YBi(PO4)2 [I-4m2], H in an interstitial position (H_i); DD-RSH-CAM; (−/+) level relative to the valence band maximum: 4.92 eV; (−/+) level's depth below the conduction band minimum: 2.74 eV